Calculated properties

- *CH3CH(CH3)C(CH3)CH3 → *CH3C(CH3)C(CH3)CH3 + *H over Ru(0001): harmonic transition-state theory on optB88-vdW//rev-vdW-DF2 (remark: the same calculation in rev-vdW-DF2 missed its lab check on barriers; no saddle, as the path falls straight to the products) log10 of the forward rate constant in s⁻¹ (200 °C) 11.5, log10 of the forward rate constant in s⁻¹ (300 °C) 11.8, log10 of the forward rate constant in s⁻¹ (400 °C) 12.1, log10 of the backward rate constant in s⁻¹ (300 °C, per site at unit coverages) 6.9
- *MoO(OH)I2 → *MoO2I2 + *H over Mo(321): harmonic transition-state theory on rev-vdW-DF2 (remark: this method missed its lab check on barriers; a bond is so stretched that an adsorbate may be little more than its pieces; the barrier may be far too high, as the path may not begin at the reactant's lowest pose) log10 of the forward rate constant in s⁻¹ (200 °C) 6.3, log10 of the forward rate constant in s⁻¹ (300 °C) 7.5, log10 of the forward rate constant in s⁻¹ (400 °C) 8.3